Simulation summary

Within PBEsol+U, CsCuSe in Cmcm (remark: doubtful) is found to have a hole effective mass (harmonic mean over directions) of 1.159 m₀.
Within GGA-PBEsol, Be₂ZnSSe₂ in #36 is found to have a hole effective mass (harmonic mean over directions) of 0.477 m₀, a Hill shear modulus of 46.15 GPa, a polycrystalline Young's modulus (Hill) of 115.9 GPa, a Poisson's ratio (Voigt–Reuss–Hill average) of 0.256 and an aggregate compressional wave velocity VP of 5.708 km s⁻¹.
Within GGA-PBEsol, FrCsAgScCl₆ in #216 is found to have a hole effective mass (harmonic mean over directions) of 0.847 m₀, a Hill shear modulus of 11.44 GPa, a polycrystalline Young's modulus (Hill) of 30.68 GPa, an elastic modulus C11 of 46.36 GPa and an elastic modulus C12 of 25.07 GPa.
Within r²SCAN, BaSr₂CaTe₄ in #10 is found to have a hole effective mass (harmonic mean over directions) of 0.386 m₀.